1. Ga2TeSe (P3m1): PBE+D3(BJ) lowest q = 0 optical phonon frequency ν_opt (minus sign if imaginary) 19.82 cm^-1
2. half-Heusler HfPtGe (110), slab thickness = 4.3 Å: PBEsol calculated bandgap energy 0.21 eV
3. MnP-type PtSi, neutral Si vacancy (VSi), biaxially strained by -2% in the (001) plane, supercell of 32 atoms, platinum-rich: PBE (remark: doubtful: it includes the strain energy of another functional's geometry) formation energy -1.07 eV
4. CoNiSi2 (Pmn21), (010) surface, 10.3 Å film: LDA electronic DOS in a window of about ±0.2 eV centered on the Fermi energy 0.685 states/eV per atom
5. NaSn2As2 (11-20) (R-3m, No. 166), slab thickness = 6.1 Å: PBE work function Φ 4.37 eV
6. Mg2Zn3O5 (Imm2, No. 44): PBEsol a 3.233 Å, lattice parameter b 16.09 Å, c-axis length 4.561 Å
7. 1T-TiSe2, two-dimensional crystal, 1-layer slab: LDA electronic DOS in a window of about ±0.2 eV centered on the Fermi energy 0.301 states/eV per atom
8. Pt2GeSi (Pmn21), (100) surface, 5.4 Å film: WC (remark: doubtful: it includes the strain energy of another functional's geometry) γ_surf 1.60 J/m2
9. SnGeO4 (I41/a, No. 88): r²SCAN a 4.816 Å, c-axis length 10.75 Å, D_calc 6.801 g/cc, nearest-neighbor distance averaged over all atoms 1.831 Å, shortest interatomic contact 1.780 Å
10. Ba2Sb (I4/mmm): PBE volume 44.4 Å³/atom
11. HfNbW2C3 (11-20) (R3m, No. 160), slab thickness = 4.7 Å: PBE nearest-neighbor distance averaged over all atoms 2.081 Å, separation of the film's two opposite outermost atomic planes 3.205 Å, shortest interatomic contact 1.999 Å
12. Fe3MnPtNi (110) (P4mm, No. 99), slab thickness = 5.4 Å: LDA work function Φ 4.71 eV
13. CaN2 (100) (I4/mmm, No. 139), slab thickness = 8.9 Å: r²SCAN electronic DOS in a window of about ±0.2 eV centered on the Fermi energy 0.569 states/eV per atom
14. LaAlSi (I41md, No. 109), neutral Al vacancy (VAl), simulation box of 30 atoms: PBE average outward movement of the atoms coordinating the defect site -0.026 Å, displacement d_max of the most displaced host atom 0.072 Å
15. ZrTiSi2 (100) (Pmn21, No. 31), slab thickness = 3.7 Å: PBE nearest-neighbor distance averaged over all atoms 2.523 Å, separation of the film's two opposite outermost atomic planes 2.107 Å, shortest interatomic contact 2.407 Å
16. TiMoTe4 (Pmn21, No. 31): r²SCAN+D3(BJ) ΔHf -0.45 eV per atom